Computed values

compound  symmetry  theory  mean first-shell distance at the Bi site [Å]
Li2Se2BiPS2  Pm  GGA-PBEsol  2.482